CrB-type ZrSi by PBEsol, quasi-harmonic to first order → orientationally averaged linear TEC α at T = 300 K (GGA-PBEsol) 7.3 ppm/K, average α_L (PBEsol, 300–1000 K) 8.0 ppm/K, average Grüneisen parameter at 300 K (PBEsol) 1.54; vs observed: ZrSi (phase not stated): linear thermal expansion coefficient 8.3 10⁻⁶/K
Mo8Ba4N17 (P312, no. 149), wavelength: 555, thickness: 200 by PBEsol → b* component in CIE L*a*b* color space -5, C* 9, α_sol (flat surface) 65 %, visible light transmission (VLT) at 200 nm film thickness 3 %, hyperbolic bandwidth 0.00 eV, polarised reflectance contrast ΔR at 555 nm 3 points
Al2Ga3Sc (P-3m1, no. 164) by r2SCAN, for the best-conducting or the mean polarisation → energy ħω_pl of the lowest plasma resonance (highest-conductivity or mean polarisation) 15.10 eV
NbRbO2Br2 (Amm2, no. 38) by r2SCAN → ΔH_f -2.2 eV atom⁻¹
La2O2Te (I4/mmm, no. 139) by GW (G0W0 from r2SCAN) → calculated VBM–CBM gap 3.4 eV
Rh2MgP (Fm-3m, no. 225) by r2SCAN → atomic volume 13 Å3/atom
IrGdH2 (P6_3/mmc, no. 194) by r2SCAN → ρ 10.83 g cm⁻³, formation energy with respect to competing phases 203 meV per atom, cohesive energy (E_coh) 4.47 eV atom⁻¹, electronic DOS g(E_F) 0.04 per eV per atom
BaNa2Rb2P2 (P2_1/m, no. 11) by HSE06 → calculated VBM–CBM gap 1.4 eV